Computed values

With B3LYP-D4/C-PCM with no outer waters, we obtain for [Co(C3H4N2)(H2O)5]³⁺(aq) (octahedral, singlet, ligand bound by 1 ring N, protonated at ring N; ligand, in any protonation state: imidazole) (remark: a species may have a lower form) a cobalt–ring nitrogen bond length of 1.900 Å, a shortest Co–O(aqua) bond length of 1.916 Å and a maximum Co–O distance to coordinated water of 1.954 Å.